RPBE//rev-vdW-DF2 predicts that RuCl2(CO)3_ads → RuCl2(CO)2_ads + CO_ads on the Ru(0001) slab (areal density of preadsorbed CO = 7.9 nm⁻²) (surface cell area 1.02 nm²) has an apparent activation energy relative to the gas-phase reactant of 2.10 eV and a change in apparent activation energy relative to the clean surface, both measured from the gas phase of 4.60 eV. r2SCAN meta-GGA predicts that a N–B defect pair (N<sub>i</sub>–B<sub>Al</sub>) in AlN (charge +3, Cs symmetry, local vibrational mode: the 4th highest of 5) (remark: the structure may be metastable in r2SCAN) has an angle between the c axis and the displacement of the defect B atom of 59 °.